DFT results

compound  space group  system  theory  result
orthorhombic Ba2CoInO5  Imma, no. 74  element: O  r2SCAN+U  avg. E_bind of interstitial O -0.17 eV/atom; volume increase of the O-filled structure relative to the unfilled host -0.2 %; incorporated O content x (atoms/f.u.) 0.5
tetragonal La2TcO4  I4/mmm, no. 139  element: O  r2SCAN+rVV10  avg. E_bind of interstitial O 2.34 eV/atom; volume increase of the O-filled structure relative to the unfilled host 14.9 %; energy above competing phases after full O insertion 40 meV atom⁻¹